PBEsol on HSE06 geometries predicts that a Pt-on-Al substitution in aluminum nitride (AlN) (charge +2, spin 1/2, about Cs symmetry, nucleus: Al with 4 N at 1.87 to 1.96 Å, 3.25 Å from the atom with the most spin, mean of 2 alike) has a ²⁷Al quadrupolar coupling constant of 5.34 MHz and an atomic spin population (Voronoi partitioning) of 0.003 electrons.